Calculated properties

Ta4Mo (space group R-3m), +0.75% strain applied along the [11-20] axis by HISS -> computed E_gap 0.00 eV